## SiGe:Al (F-43m, N_Al = 8.7×10²⁰ cm⁻³, 3.7% of Ge sites), ordered alloy, neutral dopants in a periodic supercell, undoped r2SCAN lattice parameters, without SOC
LAK on r²SCAN geometries results
remark: not checked against measurements
ratio of free-hole concentration to dopant concentration: 1

## the gas-phase dissociative electron attachment e⁻ + BMe3(OH2) → BMe2(OH2)⁻ (as loosely held pieces) + CH3
B2GP-PLYP-D3(BJ)//ωB97X-D3(BJ) results
remark: not checked against measurements
thermodynamic threshold energy at 0 K: 3.74 eV

## a-Si3N4 with an areal density of 4.3 per nm² for NH2 and 4.3 per nm² for NH, 1,3-dimethylimidazol-2-ylidene adsorbed, slab cell with a surface area of 1.16 nm²
r²SCAN+rVV10 results
remark: not checked against measurements; one patch of a glass that a learned potential made; the slab has a lower form
molecular adsorption energy (negative if bound): -0.96 eV

## W in place of one Si atom in the top plane of the Si-terminated NiSi2(111) surface, W relaxes off the site
BEEF-vdW on rescaled rev-vdW-DF2 geometries results
remark: the same calculation in rev-vdW-DF2 missed its lab check on pure metals
substitution energy E_sub (W on the Si site, elemental solid reference states): 0.88 eV
segregation energy relative to the equivalent site 4.6 Å below the surface (negative if this site is favored): -0.40 eV

## gas-phase dissociation InMe2(OH)⁻ → InMe2 + OH⁻
ωB97M-V//ωB97X-D3(BJ) results
remark: not checked against measurements
reaction energy for dissociation at 0 K: 2.68 eV

## Σ37 (743)[-111] symmetric tilt grain boundary in bcc Nb
RPBE results
remark: not checked against measurements; may depend on the cell's size
separation energy: 3.65 J m-2

## (0001) surface of cobalt with one adatom, reaction Co(CO)3* → Co(CO)3(g) at the added Co atom (originally bonded to 3 Co), A = 1.31 nm² per surface cell
rev-vdW-DF2//r²SCAN+rVV10 results
remark: not checked against measurements; a state may be metastable
ΔE_des of the etch product: 3.51 eV

## monoclinic HfO2 (#14), complex formed by a Si-for-Hf substitution and a N-for-O substitution (Si_Hf–N_O), charge +2, spin 1/2, on the O site with 3 Hf at a mean 2.08 Å, about C1 symmetry, nucleus: N with 1 O at 1.36 Å, 1 Si at 1.82 Å and 1 Hf at 2.22 Å, part of the defect and with the most spin
DD-PBE0 on HSE06 geometries results
remark: the sign means little, as η is near 1
¹⁴N NQCC: -5.12 MHz